DFT results

Al on Ga's site next to Mg on Ga's site in beta-Ga2O3 (C2/m) (charge 0, spin 1/2, on the Ga site with 6 O at a mean 2.00 Å and the Ga site with 6 O at a mean 2.00 Å, about C1 symmetry, nucleus: O with 2 Ga at 1.81 to 1.82 Å and 1 Mg at 1.97 Å, 2.88 Å from the atom with the most spin) was studied in hybrid DFT (HSE06), where its PAW-sphere p spin population of the atom equals 0.023 electrons. Within hybrid DFT (HSE06), a magnesium–hydrogen defect pair (Mg(Al)–H(i)) in theta-Al2O3 (charge -1, spin 1/2, on the Al site with 6 O at a mean 1.93 Å, about C1 symmetry, nucleus: O with 3 Al at 1.77 to 1.87 Å, 2.26 Å from the atom with the most spin) (remark: this charge is never the stable one) is found to have a PAW-sphere p spin population of the atom of 0.025 electrons. A fluorine–titanium defect pair (FO–TiHf) in polar orthorhombic HfO2 (Pca21, orthorhombic) (charge +2, spin 1/2, on the O site with 3 Hf at a mean 2.10 Å, about C1 symmetry, nucleus: O with 1 Ti at 1.88 Å and 2 Hf at 2.26 to 2.51 Å, 2.23 Å from the atom with the most spin) was studied in hybrid DFT (HSE06) (remark: the electron may be partly the host's own), where its PAW-sphere p spin population of the atom equals 0.333 electrons. Ti on Hf's site in HfSiO4 (I41/amd) (charge -1, spin 1/2, about D2d symmetry, nucleus: O with 1 Si at 1.61 Å, 1 Ti at 2.12 Å and 1 Hf at 2.20 Å, 2.12 Å from the atom with the most spin, mean of 4 alike) was studied in hybrid DFT (HSE06), where its PAW-sphere p spin population of the atom equals 0.002 electrons. Within hybrid DFT (HSE06), Sr on Zr's site next to Ta on Zr's site in monoclinic ZrO2 (P21/c) (charge 0, spin 1/2, about C1 symmetry, nucleus: O with 2 Zr at 2.04 to 2.10 Å, 1 O at 2.09 Å and 1 Sr at 2.38 Å, with the most spin) (remark: this charge is never the stable one) is found to have a PAW-sphere p spin population of the atom of 0.467 electrons.